DFT results

Formula & Space group & Theory & Net magnetic moment [μB per atom] \\
\hline
ScGa$_3$O$_5$ & C2/m & hybrid DFT (HSE06) & 0.00 \\
Ta$_2$VCo$_{20}$B$_6$ & Fm$\bar{3}$m & DFT (r2SCAN) & 0.76 \\
BeAl2Si3O10 & P-1 & DFT (r2SCAN) & 0.00 \\
RbNaHgSnTe$_4$ & I$\bar{4}$ & DFT (r2SCAN) & 0.00 \\
Ba$_3$Mo$_4$O$_{12}$ & Im$\bar{3}$m & r²SCAN+rVV10 & 0.00 \\
In7AlO12 & I41/acd & DFT (r2SCAN) & 0.00 \\
BaSrAgInP$_2$H$_2$ & Pmna & DFT (r2SCAN) & 0.00 \\
Pb$_3$MgSe$_2$S$_2$ & I4/mmm & DFT (r2SCAN) & 0.00 \\